Calculated properties

[r²SCAN] tetragonal Ti15Mo5N19 (titanium molybdenum nitride) (P4/m): bulk modulus B0 = 302 GPa
[r2SCAN+rVV10] orthorhombic Bi4Sc4TiSn3O24 (Cmm2): V/N = 12 Å3/atom
[r²SCAN] Zr10ON10 (P1): formation energy = -2.0 eV atom⁻¹
[r²SCAN] MgZnS2 (Pna21): V/N = 21 Å3/atom